Calculations on V_TaV_Si in ditantalum silicide in I4/mcm with PBEsol + transition-state theory with r2SCAN vibrations (remark: the same calculation in r2SCAN missed its lab check on diffusion in compounds) yield a log10 of the defect diffusivity in the basal plane in cm²/s at 300 °C of -13.9. With r2SCAN + transition-state theory with r2SCAN vibrations, we obtain for Al on Ni's site paired with one Ni vacancy in Ni5Al3 in Cmmm (with the a axis shorter than b) (remark: this method missed its lab check on diffusion in compounds; a lower path may exist) a log10 D_d ∥ a (defect diffusivity in cm²/s, T = 300 °C) of -22.2. Calculations on the Si vacancy on Pd/Si-terminated Fe2P-type Pd2Si(10-10) (ideal cut, lowest-energy termination) with r2SCAN + transition-state theory with r2SCAN vibrations (remark: this method missed its lab check on pure metals' adatoms; the vibrations may not be converged with the k-points; the crystal distorts easily, so it may depend on the cell; may be far off, as the crystal is nearly unstable) yield a log10 of the defect diffusion coefficient along [001] in cm²/s at 300 °C of -14.2, a decimal logarithm of the thickness-weighted surface mass diffusivity δD in cm³/s at 100 °C, [001] direction, in the stoichiometric crystal of -36.2, a decimal logarithm of the thickness-weighted surface mass diffusivity δD in cm³/s at 300 °C, [001] direction, in the stoichiometric crystal of -27.1 and a decimal logarithm of the thickness-weighted surface mass diffusivity δD in cm³/s at 400 °C, [001] direction, in the stoichiometric crystal of -24.4. With PBEsol + transition-state theory with r2SCAN vibrations, we obtain for an adsorbed Si atom on Si-terminated LaSi2(112) (ThSi2 structure) (lowest-energy termination, no surface reconstruction) (remark: the same calculation in r2SCAN missed its lab check on pure metals' adatoms; a lower path may exist; this ideal face wouldn't be stable in equilibrium) a log10 of the defect diffusion coefficient along [-110] in cm²/s at 300 °C of -14.0.